Within r2SCAN, full-Heusler Fe₂TiGe is found to have a calculated direct band gap of 0.56 eV.

Within HSE06, tetragonal PtS (P4₂/m, no. 84) is found to have a calculated direct band gap of 1.39 eV, a density ρ of 11.05 g/cc and an energy above the convex hull of competing phases of 53 meV/atom. In the lab, PtS (P42/mmc) shows a density of 10.25 g/cm³. In the lab, PtS (tetragonal, B17, P42/mmc) shows an optical gap of 0.8 eV (polycrystal).

Within HSE06, tetragonal RuSiO₄ (I4₁md, no. 109) is found to have a calculated direct band gap of 2.12 eV.

orthorhombic Cs₂KCr₃H₁₂ (Pmna, no. 53) was studied in HSE06, where its calculated direct band gap equals 3.25 eV.

Within HSE06, trigonal FeIn₂O₄(OH) (P3m1, no. 156) is found to have a calculated direct band gap of 3.24 eV.

Within HSE06, trigonal Sc₂Zr₄O₈Se₂S (P3̄m1, no. 164) is found to have a calculated direct band gap of 2.22 eV and a calculated band-gap energy (incl. SOC) of 1.71 eV.

Within HSE06, Ac2NI3 (Pbcn) is found to have a calculated direct band gap of 3.49 eV.

Within r2SCAN+rVV10, orthorhombic Cu₃SF (Amm2, no. 38) is found to have a calculated direct band gap of 1.04 eV.

Mg2WO5 (P-1) (no spin) was studied in r2SCAN+U, where its calculated direct band gap equals 4.07 eV.

Within HSE06, tetragonal Ru₂WO₆ (P4₂/mnm, no. 136) is found to have a calculated direct band gap of 1.06 eV, a density ρ of 8.30 g/cc and an energy above the convex hull of competing phases of 27 meV/atom.

Within r2SCAN+U, MnFeIn2O6 (R3m) is found to have a calculated direct band gap of 1.14 eV.

Within HSE06, CuRh2O4 (I41/amd) is found to have a calculated direct band gap of 1.56 eV, a density ρ of 7.36 g/cc and an energy above the convex hull of competing phases of -16 meV/atom.

Ca2TaWO6 (P21/c) was studied in HSE06, where its calculated direct band gap equals 1.60 eV.

Within r2SCAN+rVV10, monoclinic Cs₆GaBi₃ (P2₁/m, no. 11) is found to have a calculated direct band gap of 0.66 eV.

rhombohedral Li₄BaTe₃ (R3̄m, no. 166) was studied in HSE06, where its calculated direct band gap equals 3.20 eV.

Within r2SCAN, tetragonal AuIn₃As₂Te₂ (P4̄2m, no. 111) is found to have a calculated direct band gap of 0.92 eV.

Within r2SCAN, monoclinic Ag₂Zn₂SiO₅ (Pc, no. 7) is found to have a calculated direct band gap of 0.96 eV.

Within HSE06, monoclinic Ag₃F₈ (P2₁/c, no. 14) is found to have a calculated direct band gap of 2.42 eV.

BaCu2O2 (I41/amd) was studied in r2SCANh, where its calculated direct band gap equals 2.34 eV, its density ρ equals 5.99 g/cc and its energy above the convex hull of competing phases equals -20 meV/atom.

Within HSE06, Pt2IrO6 (P-31m) is found to have a calculated direct band gap of 1.71 eV.

rhombohedral InCr₂W₂O₃F₉ (R32, no. 155) was studied in r2SCANh, where its calculated direct band gap equals 2.63 eV, its density ρ equals 5.90 g/cc and its energy above the convex hull of competing phases equals 324 meV/atom.

Within HSE06, trigonal MnGaAlS₄ (P3m1, no. 156) is found to have a calculated direct band gap of 2.04 eV.

Within r2SCAN+rVV10, triclinic SmBiMoO₅ (P1̄, no. 2) (remark: 4f levels left out) is found to have a calculated direct band gap of 0.48 eV.

Within HSE06, monoclinic Tm₃ScS₆ (C2/m, no. 12) (remark: 4f levels left out) is found to have a calculated direct band gap of 2.84 eV.